First-principles data

We ran r2SCAN+rVV10 on amorphous La0.59Hf0.41O1.71 (remark: a learned potential made the glass) and found that its ε_∞ is 4.25 and its static dielectric constant (electronic + ionic) is 24.3.
We ran r2SCAN+rVV10 on amorphous hafnium aluminum zirconium lanthanum oxynitride (Hf0.5Al0.26Zr0.15La0.09O1.09N0.49) (remark: a learned potential made the glass) and found that its ε_∞ is 5.00 and its static dielectric constant (electronic + ionic) is 20.5.
When amorphous B0.68Y0.17P0.15O1.65 is calculated with r2SCAN+rVV10 (remark: a learned potential made the glass), the ε_∞ is 2.55 and the static dielectric constant (electronic + ionic) is 6.05.
When amorphous boron silicon oxynitride (B0.6Si0.4O1.344N0.237) is calculated with r2SCAN+rVV10 (remark: a learned potential made the glass), the ε_∞ is 2.33 and the static dielectric constant (electronic + ionic) is 3.90.
When amorphous Ta47Lu27Hf26 oxide is calculated with r2SCAN+rVV10 (remark: a learned potential made the glass), the ε_∞ is 4.22 and the static dielectric constant (electronic + ionic) is 19.3.
When amorphous Zn36Sn30Ga29In5 oxide is calculated with r2SCAN+rVV10 (remark: a learned potential made the glass), the ε_∞ is 4.09 and the static dielectric constant (electronic + ionic) is 14.0.
We ran r2SCAN+rVV10 on amorphous As44Sb17Si9Se30 (remark: a learned potential made the glass) and found that its ε_∞ is 12.4 and its static dielectric constant (electronic + ionic) is 17.2.
When amorphous Sn40Zn29Al18Ga13 oxide is calculated with r2SCAN+rVV10 (remark: a learned potential made the glass), the ε_∞ is 3.85 and the static dielectric constant (electronic + ionic) is 13.3.
We ran r2SCAN+rVV10 on amorphous Zr0.83Hf0.1Al0.07Ox (remark: a learned potential made the glass) and found that its ε_∞ is 4.51 and its static dielectric constant (electronic + ionic) is 21.3.
When amorphous Se0.51Si0.49 is calculated with r2SCAN+rVV10 (remark: a learned potential made the glass), the ε_∞ is 6.51 and the static dielectric constant (electronic + ionic) is 8.26.
When amorphous Ta0.58Bi0.25Zn0.09Al0.08O2.04 is calculated with r2SCAN+rVV10 (remark: a learned potential made the glass), the ε_∞ is 4.45 and the static dielectric constant (electronic + ionic) is 23.9.
When amorphous Ta0.51Hf0.49O2.25 is calculated with r2SCAN+rVV10 (remark: a learned potential made the glass), the ε_∞ is 4.41 and the static dielectric constant (electronic + ionic) is 20.6.
We ran r2SCAN+rVV10 on amorphous As0.45Se0.38S0.17 (remark: a learned potential made the glass) and found that its ε_∞ is 7.98 and its static dielectric constant (electronic + ionic) is 10.7.
When amorphous lanthanum hafnium oxynitride (La0.56Hf0.44O1.405N0.21) is calculated with r2SCAN+rVV10 (remark: a learned potential made the glass), the ε_∞ is 4.56 and the static dielectric constant (electronic + ionic) is 24.2.
When amorphous Si0.58Zn0.27La0.15O1.65 is calculated with r2SCAN+rVV10 (remark: a learned potential made the glass), the ε_∞ is 2.85 and the static dielectric constant (electronic + ionic) is 8.72.
We ran r2SCAN+rVV10 on amorphous silicon aluminum oxynitride (Si0.53Al0.47O1.177N0.392) (remark: a learned potential made the glass) and found that its ε_∞ is 2.85 and its static dielectric constant (electronic + ionic) is 6.63.
When amorphous Hf51Zr29Lu12Ti8 oxide is calculated with r2SCAN+rVV10 (remark: a learned potential made the glass), the ε_∞ is 4.51 and the static dielectric constant (electronic + ionic) is 21.1.
When amorphous Sn0.37In0.31Si0.23Hf0.09O1.85 is calculated with r2SCAN+rVV10 (remark: a learned potential made the glass), the ε_∞ is 3.78 and the static dielectric constant (electronic + ionic) is 12.6.
We ran r2SCAN+rVV10 on amorphous SiGeOx (Si:Ge = 85:15) (remark: a learned potential made the glass; the cells have voids) and found that its ε_∞ is 2.22 and its static dielectric constant (electronic + ionic) is 4.12.
We ran r2SCAN+rVV10 on amorphous Ge0.32Se0.28As0.2Te0.2 (remark: a learned potential made the glass) and found that its ε_∞ is 12.3 and its static dielectric constant (electronic + ionic) is 18.5.
When amorphous hafnium zirconium lanthanum oxynitride (Hf0.82Zr0.1La0.08O0.94N0.68) is calculated with r2SCAN+rVV10 (remark: a learned potential made the glass), the ε_∞ is 5.79 and the static dielectric constant (electronic + ionic) is 25.4.
When amorphous HfTeOx (Hf:Te = 88:12) is calculated with r2SCAN+rVV10 (remark: a learned potential made the glass), the ε_∞ is 4.35 and the static dielectric constant (electronic + ionic) is 20.0.
We ran r2SCAN+rVV10 on amorphous Hf0.75Ti0.16Sr0.09O1.91 (remark: a learned potential made the glass) and found that its ε_∞ is 4.36 and its static dielectric constant (electronic + ionic) is 19.2.
We ran r2SCAN+rVV10 on amorphous Sn57Zn20Ga14Al9 oxide (remark: a learned potential made the glass) and found that its ε_∞ is 3.98 and its static dielectric constant (electronic + ionic) is 13.9.